Simulation summary

DFT (r2SCAN) gives the (111) surface of LaCuSb2 in P4/nmm a work function of 3.8 eV. hybrid DFT (HSE06) predicts that KBF4 in #198 has a computed smallest valence-to-conduction band separation at the same k-point of 10.31 eV.